Computed values

* C40 TaSi2 (11-21) (P6_222): DFT (r2SCAN) work function 4.40 eV; vs expt.: TaSi2 (P6222): work function 4.71 eV (298 K)
* ordered Ta0.5Nb0.5O2 (110) (I4_1): DFT (r2SCAN) work function 3.61 eV